DFT results

AlCrSe$_3$ (space group P2$_1$/m)
functional: r2SCAN+rVV10
formation energy from the elements: -0.88 eV/atom

Cu$_2$S$_4$SiZn (space group Pmn2$_1$), Br$_{S}$ center (site 1 of 3), 1 out of 16
functional: DFT-PBEsol
remark: doubtful
calculated widest DOS gap near the Fermi level E$_F$: 0.698 eV
experimental value: undoped Cu2S4SiZn (orthorhombic, wurtzite-derived, Pmn21): band gap = 2.94 eV

Ge2Si3 (space group C2/c), (110) surface, 14.0 Å film, hydrogen-capped
functional: DFT-PBEsol
calculated direct band gap: 1.556 eV

YB4 (space group P4/mbm), In substituting for Y, 1 in 8
functional: DFT-HSE06
substitutional energy: 5.66 eV

CrMoNb$_6$ (space group I4/mmm)
functional: r2SCAN+rVV10
DOS near E$_F$ (about ±0.4 eV): 1.113 states/eV per atom

CaI$_6$Sr$_2$, two-dimensional structure
functional: DFT-PBEsol
electron affinity: 2.80 eV

A15-type GeV$_3$
functional: LAK
DOS near E$_F$ (about ±0.4 eV): 1.176 states/eV per atom

AsGaIn$_3$P$_3$ (space group P3m1), neutral V$_{P}$ center (next to 4 In), vs. pure elements, 32 atoms/cell
functional: MS0
remark: doubtful: it includes the strain energy of another functional's geometry
defect formation energy: 2.51 eV

CaMg5Y4 (space group P4/mmm), (101) surface, 11.1 Å film
functional: DFT-r2SCAN
DOS near E$_F$ (about ±0.2 eV): 1.138 states/eV per atom

Ag6Al (space group R-3), (0001) surface, 11.6 Å film
functional: DFT-r2SCAN
DOS near E$_F$ (about ±0.2 eV): 0.333 states/eV per atom

Pb2Sn3HgS6 (space group P1), neutral S-on-Sn antisite (site 1 of 3), 36-atom cell, from the pure elements
functional: DFT-r2SCAN
remark: doubtful: it includes the strain energy of another functional's geometry
defect formation energy: 0.74 eV

In2Al2PAs3 (space group P3m1), (11-20) surface, 10.3 Å film
functional: MS-B86bl
calculated energy gap: 1.44 eV